First-principles data

Compound, Space group, System, Method, Remark, ΔE_sub [eV]
orthorhombic Cu2ZnSiS2Te2, Fmm2, "Cl_{S}, 1 in 8", PET-OMat-S (machine-learned potential), -, 0.26
tetragonal Pt4GaSn, P4/mmm, "Cd_{Ga}, 1 in 4", r2SCAN+SOC, doubtful: it includes the strain energy of another functional's geometry, 1.96
triclinic ZrSnS2Se2, P-1, "Bi_{Sn}, 1 in 4", DFT (LDA), doubtful: it includes the strain energy of another functional's geometry, 0.69
chalcopyrite AgAlSe2, I-42d, "P substituting for Se, 1 in 16", DFT (LDA), doubtful: it includes the strain energy of another functional's geometry, 1.49
orthorhombic PdHgRh2O6, Cmmm, "Cl_{O} (2-fold site), 1 in 18", DFT (LDA), doubtful: it includes the strain energy of another functional's geometry, 1.86
V11Ru, C2/m, "Ta substituting for V (site 3 of 5), 1 in 22", DFT-PBEsol, -, 0.33
triclinic Sc6P3As2Sb, P-1, "Mg_{Sc} (next to 2 As, 3 P and 1 Sb), 1 in 18", DFT-r2SCAN, -, 2.43
tetragonal TiNi4P2, P42/mnm, "As_{P}, 1 in 8", BEEF-vdW, -, 1.02
InGa4Al3Sb8, R3m, "Cd substituting for Ga (site 4 of 4), 1 in 16", DFT-PBEsol, -, 0.58
ZrV2Te6, -, "Bi_{Te} (next to 2 V and 1 Zr) in a sheet, 1 in 18", DFT-PBEsol, -, 1.11
orthorhombic ZrNiB4, Cmmm, "Co_{Ni}, 1 in 4", DFT-HSE06, -, -0.11
tetragonal Cu2CdGeTe4, I-42m, "Ti_{Cd}, 1 in 5", DFT-r2SCAN, doubtful, 0.08
monoclinic Tl2CuAsO4, P21, "Sb_{As}, 1 in 4", vdW-DF2, doubtful: it includes the strain energy of another functional's geometry, 0.44
tetragonal CrPt6In, P4/mmm, "Sn_{In}, 1 in 4", r2SCAN+rVV10, doubtful: it includes the strain energy of another functional's geometry, 0.20
orthorhombic SrCo2Ga3, Cmcm, "Ni_{Co}, 1 in 8", DFT-HSE06, doubtful: it includes the strain energy of another functional's geometry, -1.20
rhombohedral Sr2RuRhO6, R-3, "Na_{Sr}, 1 in 6", DFT-r2SCAN, doubtful: it includes the strain energy of another functional's geometry, 3.87
trigonal Ni2In3, P-3m1, "Li_{Ni}, 1 in 12", MACE-MPA-0 (machine-learned potential), -, 0.04
TiHf2NbO8, Pmm2, "Zr substituting for Hf (site 2 of 2), 1 in 4", DFT-PBEsol, doubtful, 0.15
tetragonal LiAg3Br4, I-42m, "Zn_{Li}, 1 in 4", DFT-r2SCAN, -, 3.21
orthorhombic BaMg2S3, Immm, "Te_{S} (6-fold site), 1 in 27", DFT-r2SCAN, -, 1.45
tetragonal Sc2Rh5B2Si, P4/mbm, "Bi_{Si}, 1 in 4", PET-MAD-S 1.6 (machine-learned potential), -, 2.23
monoclinic MgCd4S2Se3, Cm, "In_{Cd} (site 2 of 4), 1 in 12", PET-OMAD-S (machine-learned potential), -, 0.50
germanium-III, -, "W_{Ge} (site 1 of 2), 1 in 48", DFT-PBEsol, doubtful, 3.62
InTeS, Cmcm, "Bi substituting for Te, 1 in 12", PET-OMAD-S (machine-learned potential), -, 0.55